{"compound": "Ru(0001) with one hcp-bound O atom per four top-layer Ru atoms (2×2 periodicity)", "system": "Si atom (in C3H9Si; bonded to 3 C, and to O of the surface) of reacted SiHMe3 (split into C3H9Si (on O) and H (on Ru)), surface coverage 0.99 nm⁻²", "method": "r2SCAN ΔSCF on r2SCAN+rVV10 geometries", "remark": "not checked against measurements; other products may be lower", "core-level Si 2p3/2 binding-energy shift (relative to Si bonded to H and 3 C in gaseous SiHMe3, after adding the adsorbate-free surface's work function) [eV]": 0.08, "initial-state part of the Si 2p3/2 shift (relative to Si bonded to H and 3 C in gaseous SiHMe3, after adding the adsorbate-free surface's work function) [eV]": 1.86, "final-state (screening) part of the Si 2p3/2 shift (relative to Si bonded to H and 3 C in gaseous SiHMe3, after adding the adsorbate-free surface's work function) [eV]": -1.78}
{"compound": "fluorinated α-Al2O3(0001) with 10.2 F/nm²", "system": "reaction Al(hfac)2* + F* → Al vacancy + AlF(hfac)2(g) at a top Al atom (originally bonded to 3 F and 3 O), after surface restructuring, in a cell of 1.37 nm²", "method": "HSE06-D3(BJ)//r2SCAN+rVV10", "remark": "not checked against measurements; a state may be metastable; the starting site has a lower form; the surface has many rebuilt forms, and lower ones may exist", "desorption energy of the etch product [eV]": 4.53}
{"compound": "monoclinic (P21/c) Hf0.5Zr0.5O2 with Ti on 12.5% of the cation sites", "system": "clamped to the polar phase's (001) plane at +2% biaxial strain, in its own lowest orientation, one quasi-random Hf14Zr14Ti4O64 cell", "method": "LDA", "remark": "not checked against measurements", "mean static permittivity (at fixed strain)": 20.2, "static permittivity normal to the film (at fixed strain, with its long axis in the film's plane and its twofold axis in the film's plane)": 23.7, "mean optical permittivity": 5.39, "lowest principal static permittivity (at fixed strain)": 16.4, "middle principal static permittivity (at fixed strain)": 20.6, "highest principal static permittivity (at fixed strain)": 23.7}
{"compound": "Al2Ti", "space_group": "Cmmm", "system": "0.2 at.% off stoichiometry on the Ti-rich side, lattice constants a < b", "method": "PBEsol + transition-state theory with r2SCAN vibrations", "remark": "the same calculation in r2SCAN missed its lab check on diffusion in compounds; a lower path may exist", "Arrhenius activation energy at 300 °C of the net-transport (not tracer) diffusivity of whole formula units (along b) [eV]": 3.01, "log10 of the net-transport (not tracer) diffusivity of whole formula units in cm²/s at 100 °C (along b)": -43.8, "log10 of the net-transport (not tracer) diffusivity of whole formula units in cm²/s at 300 °C (along b)": -29.6, "log10 of the net-transport (not tracer) diffusivity of whole formula units in cm²/s at 400 °C (along b)": -25.7}
{"compound": "bare TiN(100)", "system": "inhibitor layer of trimethoxy(propyl)silane (bound by Si(nPr)(OMe)3 → SiC5H13O2* + CH3O*), 1.78 nm² cell, 0.6 molecules per nm²", "method": "r2SCAN+rVV10", "remark": "its electronic state is in doubt", "mean length of the Si-N bonds to the surface [Å]": 1.69, "mean length of the O-Ti bonds to the surface [Å]": 2.26, "mean Bader charge of a molecule's largest adsorbed fragment [e]": 0.72, "change in the cell's dipole moment from the uninhibited surface (positive if its positive end points outward) [e Å]": 0.39}
{"compound": "silicon adatom on the Pd termination of Fe2P-type Pd2Si(10-11)", "system": "ideal bulk truncation, energetically most favorable termination", "method": "RPBE + transition-state theory with r2SCAN vibrations", "remark": "the same calculation in r2SCAN missed its lab check on pure metals' adatoms; the vibrations may not be converged with the k-points; the crystal distorts easily, so it may depend on the cell; may be far off, as the crystal is nearly unstable; the path runs obliquely to this direction", "log10 of the defect's own diffusion coefficient in cm²/s at 300 °C (along [010])": -7.7, "log10 of the surface mass-transport diffusivity δD in cm³/s at 100 °C (along [010], stoichiometric crystal)": -30.0, "log10 of the surface mass-transport diffusivity δD in cm³/s at 300 °C (along [010], stoichiometric crystal)": -23.2, "log10 of the surface mass-transport diffusivity δD in cm³/s at 400 °C (along [010], stoichiometric crystal)": -21.4}
{"compound": "otherwise H-covered Si(110)", "system": "reaction Si2H6(g) → SiH3* + SiH3* (dissociative adsorption; SiH3 goes to the Ge atom and SiH3 to the Si atom) at two bonded surface atoms (bare Si and bare Ge), 1.25 nm² cell", "method": "rev-vdW-DF2//r2SCAN+rVV10", "remark": "not checked against measurements", "adsorption energy before reaction (negative if bound) [eV]": -0.43, "reaction energy (from the separated reactants to the product) [eV]": -1.98}
{"compound": "low-density a-InGaZnO4 model with ρ = 5.53 g·cm⁻³", "system": "O atom (bonded to 1 In, 1 Ga and 2 Zn at 1.84 to 2.18 Å), sample 6, generated by quenching, no defect introduced", "method": "r2SCAN", "remark": "such values missed their lab check; a learned potential made the glass", "quadrupole coupling C_Q of ¹⁷O [MHz]": -3.21, "field-gradient asymmetry η": 0.67}
{"compound": "SiGe (F-43m) with P on 1.56% of the Si sites (3.7×10²⁰ cm⁻³)", "system": "ordered alloy, periodic array of neutral dopants, at the undoped r2SCAN lattice, no spin-orbit coupling", "method": "HSE06 on r2SCAN geometries", "remark": "this method missed its lab check", "theoretical change in the band gap on doping (between the host-like band edges) [eV]": -0.019}
{"compound": "amorphous organosilica (SiCOH) with a quarter of its siloxane linkages replaced by Si-CH2-Si (represented by Si32C16O48H32)", "system": "reaction Si-C + HF → Si-F + H-C of one molecule with one Si-C bond, at the bond site of the lowest-energy saddle point identified", "method": "r2SCAN+rVV10", "remark": "barely checked against measurements; the glass is a bond-switching model; probably about 0.2 eV too low, to judge by coupled cluster on molecules", "activation barrier (from the molecule's lowest state beside the bond) [eV]": 1.60}
{"compound": "ScAl7N8", "space_group": "Cm", "system": "As on the Al site, ordered alloy, Wyckoff position 2a, coordinated by 4 N at an average distance of 1.91 Å, chemical potentials referenced to the elemental phases", "method": "rev-vdW-DF2 with HSE06 band edges", "remark": "not checked against measurements", "formation energy with Fermi level in mid gap [eV]": 5.31, "most stable charge with Fermi level in mid gap [e]": 2}
{"compound": "monoclinic HfO2(001) on amorphous SiO2", "system": "Si atom (bonded to 4 O at 1.58 to 1.81 Å; 2.2 Å from the defect's centre; 4.0 Å into the amorphous SiO2 from the interface) at an O vacancy (charge +2; 3.5 Å into the amorphous SiO2 from the interface) in a stack", "method": "PBEsol ΔSCF on HSE06 geometries", "remark": "atoms' shifts narrowly missed their lab check; one small model of the interface; includes a wider rearrangement of the stack; atoms move off their sites; the frozen core made Si's shifts 12% too large in test molecules; not converged with the cell's size", "core-level Si 2p binding-energy shift (relative to the mean line inside the amorphous SiO2 without the defect) [eV]": 1.48, "initial-state part of the Si 2p shift (relative to the mean line inside the amorphous SiO2 without the defect) [eV]": 1.61}
{"compound": "single gas-phase pair of neutral H and Hg atoms", "system": "most stable electronic state found, E = 0 for the dissociated atoms", "method": "scalar-relativistic CCSD(T)", "remark": "not checked against measurements", "interaction energy (0.7 Å apart) [eV]": 45.06, "interaction energy (0.8 Å apart) [eV]": 26.73, "interaction energy (0.9 Å apart) [eV]": 15.96, "interaction energy (1 Å apart) [eV]": 9.413, "interaction energy (1.1 Å apart) [eV]": 5.370, "interaction energy (1.2 Å apart) [eV]": 2.870}
{"compound": "net ALD reaction MoCl5(g) + 5/2 CH3CH(CH3)OH(g) → Mo(s) + 5 HCl(g) + 5/2 CH3C(CH3)O(g)", "method": "RPBE//rev-vdW-DF2", "remark": "this method missed its lab check, putting depositions too far uphill", "electronic reaction energy [eV]": 1.96, "reaction free energy with each gas at 1 bar (200 °C) [eV]": -1.40, "reaction free energy with each gas at 1 bar (300 °C) [eV]": -1.98, "reaction free energy with each gas at 1 bar (400 °C) [eV]": -2.55}
{"compound": "gas-phase reaction Al(CH3CH(CH3)O)(CH3)2 + cyclo[NHSiH2NHSiH2] → Al(cyclo[NSiH2NHSiH2])(CH3CH(CH3)O)(CH3) + CH4", "system": "second reactant: a molecular model of a silazane ring of two Si; surface modeled: silicon nitride", "method": "ωB97X-D3(BJ)", "remark": "a structure keeps a stray imaginary mode", "H-N distance (reacting bond in the second reactant) [Å]": 1.00, "H-N Mayer bond order (reacting bond in the second reactant)": 0.96}
{"compound": "4H-SiC (P63mc) with As on 6.25% of the Si sites (3.0×10²¹ cm⁻³)", "system": "periodic array of neutral dopants, site beside 4 C (quasi-cubic), at the undoped r2SCAN lattice, site symmetry 3m, no spin-orbit coupling", "method": "r2SCAN", "remark": "not checked against measurements", "theoretical band gap of the undoped host [eV]": 2.605}
{"compound": "reaction acac* + HI* → Hacac* + I* on Rh(111)", "system": "Hacac: acetylacetone (enol), acac: acetylacetonate", "method": "RPBE//rev-vdW-DF2", "remark": "not checked against measurements", "reaction energy (each species adsorbed separately) [eV]": -1.77}
{"compound": "single gas-phase pair of neutral Mn and Pd atoms", "system": "lowest state found, head-on (180° c.m. scattering), c.m. energies", "method": "scalar-relativistic MP2", "remark": "not checked against measurements; less sure, as one determinant describes the pair poorly", "distance of closest approach (at 3 eV) [Å]": 1.715, "distance of closest approach (at 10 eV) [Å]": 1.526}
{"compound": "aqueous-phase ligand exchange between [TaO(OH)3(H2O)2] and H2O2 yielding [Ta(O2)(OH)3(H2O)2] + H2O", "system": "ligand, in any protonation state: peroxide", "method": "DLPNO-CCSD(T)/CBS//B3LYP-D4 plus ωB97M-V/SMD solvation with no outer waters", "remark": "not checked against measurements, and ωB97M-V/SMD's mean absolute error on binding constants is 8.1 log units", "log10 of the equilibrium constant at 25 °C": 5.7}
{"compound": "(100) surface of β-ZrF4", "system": "reaction Zr(NH2)* + F* + NH3(g) → Zr(NH2)2* + HF(g) at a top Zr atom (originally bonded to 6 F), A = 1.54 nm² per surface cell", "method": "HSE06-D3(BJ)//r2SCAN+rVV10", "remark": "not checked against measurements; a state may be metastable", "reaction energy of the ligand's uptake [eV]": 0.82}
{"compound": "β-Ga2O3", "space_group": "C2/m", "system": "N on O's site, on the O site with 3 Ga neighbours at a mean 1.87 Å, net spin 1 μB at charge +2 and 0 μB at charge +1, in a metastable form at charge +2", "method": "DD-r2SCAN", "remark": "the host also self-traps holes; from an extrapolated curve; such barriers missed their lab check, and real ones can be far lower", "classical capture barrier from the configuration-coordinate curves (hole capture at charge +1) [eV]": 0.08, "Marcus capture barrier (hole capture at charge +1) [eV]": 0.08}
{"compound": "Sc in place of Ga paired with a vacancy of N at the 180° domain wall on (10-10) in wurtzite GaN", "system": "the zigzag inversion boundary IDB*, charge +1, defect at (0.333, 0.667, 0) and (-0.333, 0.333, 0) of the non-polar parent's cell, one defect per 99 Å² of wall, wall moving held flat", "method": "PBEsol on r2SCAN+rVV10 geometries", "remark": "not checked against measurements", "barrier for the same area of wall without the defect [eV]": 3.305}
{"compound": "N dangling bond (backed by two Si) with O in place of the N near the interface of Si4O5N2 on Si(001)", "system": "in the amorphous Si4O5N2, 4.5 Å away from interface 2", "method": "HSE06", "remark": "one site in one model", "net spin moment (charge state 0) [μB]": 0.00, "length of the O atom's shortest bond, to Si (charge state 0) [Å]": 1.632, "intrinsic atomic orbital (IAO) charge of the O atom (charge state 0) [e]": -0.90}
{"compound": "bare Pt(111)", "system": "one impact of a neutral 6.8 eV Xe atom, incident at 30° from the normal, on a line that passes 1.76 Å from Pt at the top and 1.02 Å from Pt at the top, slab at 0 K, depths below the host's highest atom, negative above it", "method": "r2SCAN molecular dynamics", "remark": "one trajectory, not a mean", "kinetic energy of the slab (at 1.3 fs) [eV]": 0.00, "kinetic energy of the slab (at 24 fs) [eV]": 0.00, "kinetic energy of the slab (at 44.4 fs) [eV]": 0.00, "kinetic energy of the slab (at 64.9 fs) [eV]": 0.00, "kinetic energy of the slab (at 86.5 fs) [eV]": 0.09, "kinetic energy of the slab (at 96.5 fs) [eV]": 0.40}